Computed values

With B2GP-PLYP-D3(BJ)//ωB97X-D3(BJ), we obtain for the gas-phase dissociative ionization e⁻ + Co(vtms)(CO)2(NO) → Co(CO)2(NO) + SiMe3(vinyl)⁺ + 2 e⁻ (vtms: vinyltrimethylsilane) (remark: not checked against measurements) a thermochemical threshold energy at 0 K of 10.52 eV. With PBE0-D3(BJ)//ωB97X-D3(BJ), we obtain for the gas-phase dissociative electron attachment e⁻ + MnCp(CO)(N2) → Mn(CO)(N2)⁻ + Cp (remark: not checked against measurements; a ground state's spin is unsure) a thermochemical threshold energy at 0 K of 2.74 eV. Calculations on the gas-phase dissociative ionization e⁻ + Pd(OH)(dmap) → Pd(OH)⁺ + dmap + 2 e⁻ (dmap: 1-dimethylamino-2-propoxo) with PBE0-D3(BJ)//ωB97X-D3(BJ) (remark: not checked against measurements; the double hybrid and the other functionals disagree) yield a thermochemical threshold energy at 0 K of 11.78 eV. Calculations on the gas-phase dissociative ionization e⁻ + ZrCl3(SMe) → ZrCl3 + SMe⁺ (rearranged) + 2 e⁻ with PBE0-D3(BJ)//ωB97X-D3(BJ) (remark: not checked against measurements) yield a thermochemical threshold energy at 0 K of 11.54 eV.